{"formula": "c-BN:Ge (F-43m) with Ge_N on 1.56% of N sites, 1.3×10²¹ cm⁻³", "case": "neutral dopant in a 3m configuration, repeated periodically, cell clamped at the dopant-free r2SCAN lattice, SO coupling ignored", "xc": "DFT-r2SCAN", "remark": "not checked against measurements; another form is close in energy, and other methods may prefer it", "computed band center of the majority-spin Ge p states within the gap relative to E_VBM [eV]": 1.63, "computed lowest energy of the majority-spin Ge p-like state in the forbidden gap, measured from the valence-band maximum [eV]": 1.31, "computed top of the majority-spin Ge p level in the gap above the valence band edge [eV]": 1.94, "occupancy of the majority-spin Ge p level in the band gap [%]": 100, "Ge weight of the majority-spin Ge p gap level [%]": 33}